* bixbyite In2O3 [Ia-3], Mg on In's site next to Zn on In's site, in its lowest form at each charge: DD-r²SCAN (remark: not checked against measurements) relaxation volume of the defect with charge 0 -7.3 Å^3, biaxial strain coefficient of the defect formation energy ((001) plane, tensile positive), lowest value over all orientations, charge state 0 42 meV/%, maximum dE_f/dε over defect orientations for biaxial tensile strain in the (001) plane, charge state 0 165 meV/%, dE_f/dε for uniaxial stress ∥ [110] (ε > 0 in tension, q = 0, min. over orientations) 8 meV/%, maximum ∂E_form/∂ε over orientations, uniaxial tension along [110] with lateral relaxation, charge state 0 89 meV/%
* Ga-site-doped GaP (F-43m) with 7.7×10²⁰ Cd atoms per cm³ (3.12% of that sublattice), periodic array of neutral dopants, at the undoped r2SCAN lattice, no spin-orbit coupling: LAK on r²SCAN geometries (remark: not checked against measurements) free-hole-to-acceptor ratio p/NA 1
* antipolar orthorhombic (Pbca) ZrO2 with La on 3.12% of the cation sites and V on 3.12% of the cation sites, stress-free, one quasi-random Zr30LaVO64 cell: HSE06 on r²SCAN+rVV10 geometries (remark: not checked against measurements) calculated electronic band gap (counting any defect levels) 3.11 eV
* hydrogen-passivated silicon (001) 2×1 surface at +1.5% strain parallel to the surface, neutral Pb atom on Si's site, 2.44 nm² cell: rev-vdW-DF2//r²SCAN+rVV10 (remark: r2SCAN+rVV10 missed its lab check) segregation energy to the 6th atomic layer from the 9th (negative = energetically favored) -0.02 eV
* bare CuO(111), reaction CuCl2(NH3)2* + 2 H* (on O) → Cu vacancy holding 2 H + CuCl2(NH3)2(g) at a top Cu atom (originally bonded to 3 O), 1.39 nm² cell: HSE06-D3(BJ)//r²SCAN+rVV10 (remark: not checked against measurements; a state may be metastable; an electron also moves, which the equation doesn't show; another spin state is close in energy; r2SCAN+rVV10 distorts this crystal's cell) energy to desorb the etch product 1.91 eV
* P-doped GaN (P63mc, 2.78% of N sites substituted, 1.2×10²¹ cm⁻³), periodic array of neutral dopants, at the undoped r2SCAN lattice, site symmetry 3m: r2SCAN (remark: not checked against measurements) average P nearest-neighbor distance 2.187 Å, shortest distance from P to an atom in its first coordination shell 2.182 Å, longest P nearest-neighbor bond length 2.203 Å, shift of P away from its nominal lattice site 0.03 Å, average bond length of the replaced host atom before doping 1.948 Å
* amorphous SiO₂ with a surface OH concentration of 4.1 per nm², reaction O-H* + O-WCl5* → (O)2WCl4* + HCl (later ligand exchange; following O-H* + WCl6 → O-WCl5* + HCl; the grafted W is bonded to one O of the surface), 1.45 nm² cell: r²SCAN+rVV10 (remark: one patch of a glass that a learned potential made) R(H-Cl) in the transition-state geometry, new bond 1.72 Å, R(W-O) in the transition-state geometry, new bond 2.29 Å, transition-state interatomic distance of the O–H bond broken in the reaction 1.06 Å, transition-state interatomic distance of the W–Cl bond broken in the reaction 3.34 Å, minimum possible magnitude of the imaginary frequency at the saddle point 84 cm-1
* amorphous gallium zinc oxide with an atomic Ga:Zn ratio of 5:1, H atom (no metal; nearest O at 2.31 and 2.46 Å) with the most spin in its sphere at an O vacancy with two H 3.8 and 4.0 Å away (charge +1; as unbonded H and H on metal; the missing O was bonded to 3 Ga; the metals nearest to the vacant site are Ga at 1.7 Å, Ga at 2.1 Å, Ga at 2.5 Å, Ga at 3.0 Å and Ga at 3.4 Å): HSE06 on r²SCAN geometries (remark: a learned potential made the glass; this form is never the stable one in HSE06) integrated s spin density within the atom's PAW sphere 0.342 electrons
* Co(CH₂CHCH₂)(ads) → Co(CH₂CHCH)(ads) + H(ads) on CoSi₂(110) with mixed Co/Si termination: RPBE//rev-vdW-DF2 (remark: the surface itself rearranges) activation energy from the adsorbed reactant 0.81 eV
* HfZrO4 [Pc], Ta on Hf's site next to a vacancy of O, polar orthorhombic phase, Hf and Zr in alternate (001) planes, charge +1, on the O site with 2 Hf at 2.13 to 2.25 Å and 2 Zr at 2.13 to 2.26 Å: r2SCAN mean QTAIM charge q(O) of 2 atoms 2.0 Å from the centre of the defect -1.33 e, net atomic charge from Bader analysis for one O atom 2.1 Å from the center of the defect -1.34 e, net atomic charge from Bader analysis for one Zr atom 2.6 Å from the center of the defect 2.48 e, mean QTAIM charge q(O) of 2 atoms 2.7 Å from the centre of the defect -1.29 e, net atomic charge from Bader analysis for one Zr atom 2.7 Å from the center of the defect 2.53 e, net atomic charge from Bader analysis for one Hf atom 2.9 Å from the center of the defect 2.58 e
* reaction Al(iPr-amd)(CH3)* → Al(iPr-amd)* + CH3* on Al-terminated NiAl(100), iPr-amd: N,N'-diisopropylacetamidinate: harmonic transition-state theory on rev-vdW-DF2 (remark: this method missed its lab check on barriers; a much lower path may exist) log10(kf/s⁻¹) at 200 °C 2.8, log10(kf/s⁻¹) at 300 °C 5.0, log10(kf/s⁻¹) at 400 °C 6.5, log10 of the reverse rate constant in s⁻¹ at 300 °C, per site at unit coverages 3.9
* hydroxylated hexagonal La2O3(0001), with 10.0 OH per nm², surface O atom (bonded to H and 3 La, and to Zr of the adsorbate; donating an H bond to N; 0.1 Å below the adsorbate-free surface's top heavy atom) beside the adsorbed product of the step O-H* + Zr(NMe2)4 → O-Zr(NMe2)3* + HNMe2, coverage 0.83 per nm²: r²SCAN ΔSCF on r²SCAN+rVV10 geometries (remark: its lab check passed, but had no case like this; one of several forms of this termination; the surface is metastable, as it has a lower form; the substrate's O line converged slowly; the product may have lower forms; a little less sure, as it converged slowly) XPS chemical shift of O 1s from the substrate component 2.06 eV, core-hole screening contribution to the O 1s BE shift relative to the substrate signal 1.08 eV
* AlN(10-10) with every surface Al capped by one NH₂ and every surface N by one H, reaction N-AlCl2* + NH3 + NH3 → N-AlCl(NH2)* + NH3·HCl (co-reactant's ligand exchange; following N-H* + AlCl3 → N-AlCl2* + HCl; the grafted Al is bonded to one N and two NH2 of the surface), 0.93 nm² cell: transition-state theory on HSE06-D3(BJ)//r²SCAN+rVV10 (remark: r2SCAN+rVV10 missed its lab check on barriers; the products lie above the transition state) log10 of the first-order rate constant in s⁻¹ for barrier crossing from the adsorbed state at 100 °C 0.6, log10 of the first-order rate constant in s⁻¹ for barrier crossing from the adsorbed state at 200 °C 3.3, log10 of the first-order rate constant in s⁻¹ for barrier crossing from the adsorbed state at 300 °C 5.0, log10 of the first-order rate constant in s⁻¹ for barrier crossing from the adsorbed state at 400 °C 6.3
* Ge, boron–oxygen complex (B_Ge–Oᵢ), at the measured lattice, charge -1, C1 but nearly Cs symmetry, atom: the defect's B, with 1 O and 3 Ge as neighbours: r2SCAN Einstein frequency along the stiffest axis (all other atoms fixed) 868 cm-1, single-atom vibrational frequency along the axis of intermediate stiffness with all other atoms frozen 519 cm-1, ν̃_E (softest axis, all other atoms fixed) 471 cm-1
* *Al(CH₃)₃ → *Al(CH₃)₂ + *CH₃ on Mo(321) (CH₃ precoverage 7.2 nm⁻²), 1.11 nm² cell: optB88-vdW//rev-vdW-DF2 (remark: the same calculation in rev-vdW-DF2 missed its lab check on clean surfaces' barriers; the saddle has no imaginary mode on a rigid slab; the layer rearranges into a higher form than its reference, and a lower one may exist; the search may have missed a lower arrangement of the layer; it binds differently on the clean surface; the clean surface's value is doubtful) difference in gas-referenced transition-state energy between the covered and clean surfaces (covered − clean) 2.58 eV
* bare W(110), S atom (bonded to 2 H, and to 2 W of the surface) of intact adsorbed H2S, coverage 0.88 per nm²: PBEsol ΔSCF on r²SCAN+rVV10 geometries (remark: not checked against measurements; at best metastable, as a reacted form is lower) S 2p3/2 BE shift from S with 2 bonded H neighbors in H₂S vapor (WF of the adsorbate-free surface added) -1.03 eV